Simulation summary

orthorhombic Cu₄ScSi₄U (Imma) was studied in GGA-PBEsol, where its mean Sc–neighbor distance (16 nearest neighbors) equals 3.055 Å.